Calculated properties

vdW-DF3-opt1 gives Sc4Nb4Sn3Ge (I4mm) an atomic volume of 20.4 Å^3/atom.
r2SCAN predicts that rhombohedral ordered Sc0.75In0.125Ga0.125N (#160) has a CBM effective mass of 0.46 m0.
rVV10 gives tetragonal Mg4Cl3FAt4 (#121) (remark: without LO-TO splitting) a highest optical phonon frequency at Γ of 313 cm^-1.
PBEsol gives monoclinic BaCaNi (#11) (remark: without LO-TO splitting) a highest optical phonon frequency at Γ of 182 cm^-1.